CdBeS2 (Pna21); r²SCAN; largest shear thickness coupling k2: 1.4 %; largest clamped film e31f: 0.30 C/m²; largest harvesting figure: 1.1 GPa
Nd3S2Br5 (Pnma); r²SCAN and r²SCAN+rVV10; static dielectric constant: 13.3
TmCuAs2 (P4/nmm); r²SCAN; plasma energy (a): 6.6 eV; plasma energy (c): 1.3 eV
LiPdGaF6 (P-31c); r²SCAN; net magnetic moment: 0.00 μB per atom